Cl + IrH(CO)4 → HCl + Ir(CO)4 (abstraction, gas phase) was studied in CCSD(T)//ωB97X-D3(BJ) (remark: the same calculation in ωB97M-V missed its lab check on transition metals' reaction enthalpies; strong spin-orbit coupling is left out), where its heat of reaction ΔH at 298 K equals -115.8 kJ/mol.
A B interstitial defect in stibnite antimony trisulfide was studied in r²SCAN+rVV10 with HSE06 band edges (remark: a lower state may be missing), where its ZPL (h⁺ capture at q = +2) equals 1.14 eV, its Franck–Condon shift for hole capture at charge +2 equals 0.34 eV, its avg. phonon energy (h⁺ capture at q = +2) equals 21 meV, its lower bound on the electron–phonon coupling strength (Huang–Rhys S) for hole capture at defect charge +2 equals 16.3, its classical hole capture barrier (q = +2) equals 0.46 eV and its spectral width of the emission at T = 300 K (h⁺ capture, initial q = +2) equals 0.32 eV.
Within HSE06 ΔSCF, an added N atom (bonded to 3 Si at 1.83 to 1.85 Å; 1.8 Å into the Si from the interface) at a Si dangling bond (backed by three Si) with N in place of the Si (charge 0; 1.8 Å into the Si from the interface) in a stack of nitrided SiO2 on Si(001) (remark: atoms' shifts narrowly missed their lab check; one small model of the interface) is found to have a N 1s BE (vs. Si VBM, calibrated to one measured peak) of 397.20 eV.
The etch step *TiF + HF(g) → *TiF-F + H (on 1 O) (HF splitting its H-F bond) on fluorine-terminated (110) face of rutile TiO2 with 5.2 bridging and 5.2 singly coordinated F per nm² (1.15 nm² cell) was studied in transition-state theory on rev-vdW-DF2//r²SCAN+rVV10 (remark: not checked against measurements; sensitive to the slab's thickness; the surface is metastable, as it has a lower form), where its log10 of the rate of passing over the activation barrier in s⁻¹ per available site, gas reactant at 1 Torr, 25 °C equals -13.3, its log10 of the rate of passing over the activation barrier in s⁻¹ per available site, gas reactant at 1 Torr, 250 °C equals -6.7, its log10 of the rate of passing over the activation barrier in s⁻¹ per available site, gas reactant at 1 Torr, 600 °C equals -3.1, its log10 k (k in s⁻¹) at 25 °C, starting from the adsorbed state equals -6.6 and its log10 k (k in s⁻¹) at 250 °C, starting from the adsorbed state equals 1.1.
Within PBEsol ΔSCF on r²SCAN+rVV10 geometries, a Ti atom (in C6H15O3Ti; bonded to 3 O, and to 2 O of the surface) of the adsorbed product of the step O-Ti(OiPr)3* + H2O → O-Ti(OH)(OiPr)2* + iPrOH (earlier: Ti(OiPr)4 binds at O-H and loses OiPr as iPrOH) on a-InGaZnO4 (6.9 OH/nm²) (coverage 0.86 per nm²) (remark: its lab check passed, but had no case like this; one small patch, and a learned potential made the glass; the surface is metastable, as it has a lower form; its calibration, in a metal, may not carry over; the product may have lower forms; less sure for a transition metal in a compound) is found to have an EB(Ti 2p3/2) (adsorbate-free surface E_vac = 0, calibrated to one experimental line) of 461.82 eV.
the PtSSe/ZrS2 heterobilayer (PtSSe on top, ordered Se-Pt-S from the bottom) under interlayer sliding from AbC AbC to AbC BcA stacking (sites lettered from the bottom, anions in capitals, strained to a common lattice) was studied in DFT (LDA) (remark: not checked against measurements), where its interlayer shear strength τs out of AbC AbC stacking equals 774 MPa.
A surface Al atom (bonded to 5 O, and to S of the adsorbate; level with the adsorbate-free surface's top heavy atom) beside reacted EtSH (split into C2H5S (on Al) and H (on O)) on bare α-Al2O3(1-102) (coverage 0.82 per nm²) was studied in r²SCAN+rVV10 (remark: other products may be lower), where its Al-O bond length (min) equals 1.78 Å, its longest Al-O bond distance equals 2.20 Å and its aluminum–sulfur bond distance to the adsorbate equals 2.31 Å.
Within DD-r²SCAN, a substitutional Ti impurity at the Sn site in rutile tin dioxide in P4_2/mnm (net spin 1 μB at charge +1 and 0 μB at charge 0) (remark: from an extrapolated curve; such barriers missed their lab check, and real ones can be far lower) is found to have a Marcus activation energy for electron capture by the defect in charge state +1 of 0.57 eV, a height of the crossing point above the initial-state minimum in the configuration coordinate diagram, hole capture at q = 0 of 0.03 eV and an Eb (Marcus), hole capture, q = 0 of 0.03 eV.
A substitutional Fe impurity at the C site in 3C-silicon carbide in F-43m (charge +3, 3 unpaired electrons, Fe relaxed off the site, like an interstitial beside a vacancy, no free-carrier scattering, 1e20 defects/cm³) was studied in HSE06 (partly with r²SCAN force constants) + T-matrix and Boltzmann transport (remark: the same calculation in r2SCAN missed its lab check on dopants that give free carriers; the defect's scattering is probably a little low; leaves out scattering by the defect's spin or reorientation; from a small supercell, whose images affect the defect strongly), where its mean phonon-defect scattering rate τ⁻¹ at a frequency of 2 THz equals 0.79 ns⁻¹, its mean phonon-defect scattering rate τ⁻¹ at a frequency of 3 THz equals 8.6 ns⁻¹, its mean phonon-defect scattering rate τ⁻¹ at a frequency of 4 THz equals 230 ns⁻¹, its mean phonon-defect scattering rate τ⁻¹ at a frequency of 6 THz equals 260 ns⁻¹, its mean phonon-defect scattering rate τ⁻¹ at a frequency of 8 THz equals 220 ns⁻¹ and its mean phonon-defect scattering rate τ⁻¹ at a frequency of 12 THz equals 170 ns⁻¹.
A C atom (bonded to 3 H and F) of intact adsorbed CH3F on surface-hydroxylated m-HfO2(-111) (2.3 OH_t and 2.3 OH_br per nm²) (coverage 0.76 per nm²) was studied in r²SCAN ΔSCF on r²SCAN+rVV10 geometries (remark: not checked against measurements; less sure, as electrons probably drifted into a level that the hole pulls down), where its C 1s CLS (reference: C bonded to 3 H and F in CH3F gas) equals -1.08 eV and its final-state (screening) contribution to the C 1s core-level shift relative to C bonded to 3 H and F in gaseous CH3F equals -1.53 eV.
Within PBEsol on HSE06 geometries, a substitutional F impurity at the O site complexed with a substitutional Al impurity at the Zr site in monoclinic zirconia in P2_1/c (charge +1, spin 1/2, on the O site with 3 Zr at a mean 2.09 Å, about C1 symmetry) (remark: a lower, rearranged state exists) is found to have a sum of Al atomic spin populations of 0.00 electrons, a sum of F atomic spin populations of 0.00 electrons, a sum of O atomic spin populations of 1.02 electrons and a sum of Zr atomic spin populations of -0.02 electrons.
the reaction Ta(NH3)Cp(CO)2* → Ta(NH2)Cp(CO)2* + H* on N-terminated ε-TaN(10-11) was studied in optB88-vdW//rev-vdW-DF2 (remark: this method puts whole depositions too far uphill; a bond is so stretched that an adsorbate may be little more than its pieces; a pose with a barely broken bond is lower), where its reaction energy relative to isolated adsorbed species, without coadsorbate interactions equals -1.42 eV.
A substitutional Mg impurity at the Al site complexed with a substitutional Mg impurity at the Al site in aluminum nitride (AlN) (charge +1, spin 3/2, about C1 symmetry, nucleus: Al with 4 N at 1.87 to 1.90 Å, 3.75 Å from the atom with the most spin) was studied in PBEsol on HSE06 geometries (remark: not a gapped ground state in this method; the isotropic part lacks core polarization), where its isotropic hyperfine parameter a for ²⁷Al equals -6.07 MHz and its ²⁷Al anisotropic hyperfine constant b (A∥ = a + 2b) equals 0.26 MHz.
Within DFT (r2SCAN), a substitutional N impurity at the O site complexed with a substitutional Ga impurity at the In site in bixbyite indium oxide (in its lowest form at each charge) (remark: the supercell may bias an open shell's anisotropy; not checked against measurements) is found to have a minimum principal component of the elastic dipole tensor for q = 0 (positive = expansive) of -8.1 eV, a P2 (q = 0), elastic dipole tensor eigenvalue with P1 ≤ P2 ≤ P3 (positive for expansion) of -6.8 eV and an elastic dipole tensor, max. principal value (q = 0, > 0 for expansion) of -4.1 eV.
An In atom (bonded to 5 O; 3.36 Å from the defect) at an O vacancy holding two H (charge 0; as two H on metals; the missing O was bonded to 1 In, 1 Ga and 1 Zn; nearest metals Ga at 1.8 Å, Zn at 1.9 Å, In at 2.2 Å, Ga at 3.2 Å and Ga at 3.5 Å) in amorphous In-Ga-Zn-O (In:Ga:Zn = 3:2:1) was studied in DFT (r2SCAN) (remark: not checked against measurements; a learned potential made the glass; with the core hole its sign may differ), where its initial-state In 1s core-level shift (CLS) from the mean In binding energy in the defect-free film equals 0.09 eV and its initial-state In 1s core-level binding energy shift relative to the same atom in the defect-free structure equals 0.01 eV.
A substitutional Al impurity at the Zn site in zinc-blende ZnS (in the growth that favours it most, with chemical potentials relative to the elements of -0.28 eV for Al and 0 eV for Zn) was studied in r²SCAN with HSE06 band edges (remark: not checked against measurements), where its E_form at the VBM (q = +1) equals -1.99 eV, its E_form at the VBM (q = -1) equals 5.40 eV and its defect formation energy E^f for a mid-gap Fermi level equals -0.30 eV.
Within r²SCAN+rVV10 + harmonic transition-state theory on rescaled r²SCAN geometries and vibrations, P migration by the interstitial mechanism in Ta2N in P-31m (at rest P takes a site of N and pushes that atom out, in the fastest direction, within the (001) plane, under 1 bar each of PH3 and H2, as if the solution stayed dilute and no compound formed) (remark: not checked against measurements; the lowest interstitial has a host atom off its site, which may take a high barrier to reach; in the undisturbed crystal it would dissolve less, bind to vacancies more strongly and perhaps move faster; one saddle of the network is mostly a move of host atoms, with an assumed prefactor; reaching this path from the most stable site may cost more) is found to have a log₁₀ of the permeability Φ (atoms m⁻¹ s⁻¹) at 100 °C of -41.2, a log₁₀ of the permeability Φ (atoms m⁻¹ s⁻¹) at 400 °C of -12.8 and a log₁₀ of the permeability Φ (atoms m⁻¹ s⁻¹) at 800 °C of 0.5.
2H-WSe2:Hf (P63/mmc, [Hf] = 6.7×10²⁰ cm⁻³, 4.17% of W sites) (bulk layered crystal, periodic array of neutral dopants, at the undoped r2SCAN+rVV10 lattice, no spin-orbit coupling) was studied in r²SCAN on r²SCAN+rVV10 geometries (remark: not checked against measurements; one dopant per cell can't show mixed charge states), where its free-hole count per dopant equals 2.
an isolated Co atom adsorbed at the B-type ledge of Ti(0001) (triangular microfacet geometry) was studied in r²SCAN+rVV10 (remark: this method missed its lab check on barriers; the program warned about an electronic state), where its upper-terrace diffusion barrier (hopping) equals 0.154 eV, its EES (hopping), descent saddle relative to terrace saddle equals 0.938 eV and its ESB for descent by exchange (descent transition state relative to terrace transition state) equals -0.083 eV.
Within PBEsol on HSE06 geometries, a substitutional Na impurity at the Mg site complexed with a substitutional N impurity at the O site in magnesium oxide (MgO) (charge -1, spin 1/2, about C4v symmetry, nucleus: O with 6 Mg at 2.08 to 2.13 Å, 3.01 Å from the atom with the most spin, mean of 4 alike) is found to have a ¹⁷O A_iso of 1.85 MHz, an A_dip(¹⁷O) (A∥ = A_iso + 2A_dip) of -0.17 MHz, an e²qQ/h for ¹⁷O of 0.37 MHz and a Voronoi spin population of the atom of -0.002 electrons.
The reaction La-O + NH3 → La-NH2 + H-O of one molecule with one La-O bond in La2O3 in non-crystalline form (at one 2.55 Å bond picked for a low transition state, with the attacked La bonded to 6 O, and the leaving O to 4 La at angles of 89°, 94° and 122° to the bond) was studied in r²SCAN+rVV10 (remark: this method missed its lab check on reaction energies; a learned potential made the glass; other bonds change too; the search is unsure in glasses with a metal; the attacked bond doesn't fully break), where its ΔGr (T = 25 °C, pi = 1 bar for every gas) equals 0.17 eV, its ΔGr (T = 400 °C, pi = 1 bar for every gas) equals 0.79 eV and its ΔGr (T = 900 °C, pi = 1 bar for every gas) equals 1.57 eV.
2H-MoSe2 (P63/mmc) with Te on 2.08% of the Se sites (6.7×10²⁰ cm⁻³) (bulk layered crystal, periodic array of neutral dopants, at the undoped r2SCAN+rVV10 lattice, no spin-orbit coupling) was studied in TASK on r²SCAN+rVV10 geometries (remark: the same calculation in HSE06 missed its lab check), where its calculated shift in bandgap energy from the undoped to the doped crystal (host-like band edges) equals -0.020 eV.
Within r²SCAN with HSE06 band edges + a polaron self-interaction correction, a substitutional Ba impurity at the Al site in Al7BN8 in Cm (an ordered alloy, on the 4b site with 4 N neighbours at a mean 1.90 Å) (remark: a lower state may be missing; the host's gap may be too narrow; this method missed its lab check) is found to have an acceptor ionization energy (0/−) of 1.81 eV and a (0/−) CTL below the CBM of 3.28 eV.
Within harmonic transition-state theory on rev-vdW-DF2, the reaction Al(CH3CH(CH2)CH3)2* + ZrF4* → Al(CH3CH(CH2)CH3)2F* + ZrF3* on Al-terminated D023-ZrAl3(110) (remark: this method missed its lab check on barriers; the saddle has no imaginary mode on a rigid slab) is found to have a log10 of the site-normalized forward rate constant in s⁻¹ at unit coverages, 200 °C of 3.5, a log10 of the site-normalized forward rate constant in s⁻¹ at unit coverages, 300 °C of 5.3, a log10 of the site-normalized forward rate constant in s⁻¹ at unit coverages, 400 °C of 6.6 and a log10 of the backward rate constant in site⁻¹ s⁻¹ at 300 °C and unit coverages of 10.0.